First-principles data

CaGaGeH (P3m1), -1% biaxial strain in the (0001) plane by LDA → energy relative to the unstrained structure 2.010 meV/atom, average in-plane stress (tensile positive) -1.996 GPa
tetragonal Hg2B (P42/mnm, tetragonal) by PET-MAD-S 1.6 (machine-learned potential) → heat of formation 0.73 eV atom⁻¹